r2SCAN meta-GGA predicts that intermetallic PuFeAl in C2/m, no. 12 has an electron occupation of the 6d subshell per plutonium atom of 2.8, a mean energy of the filled plutonium 6d states measured from the Fermi level of -2.60 eV, an electron occupation of the 5f subshell per plutonium atom of 5.3, a mean energy of the filled plutonium 5f states measured from the Fermi level of -1.21 eV, an electron occupation of the 3d subshell per iron atom of 6.7 and a mean energy of the filled iron 3d states measured from the Fermi level of -2.58 eV. r2SCAN+rVV10 gives the potassium thallium mercury chloride KTlHg2Cl6 in C2/c, no. 15 an E_hull of 42 meV per atom, a crystal binding energy relative to isolated atoms of 2.46 eV per atom, a mass per unit volume of 5.02 g cm⁻³ and a DFT+SOC formation energy of -1.177 eV per atom.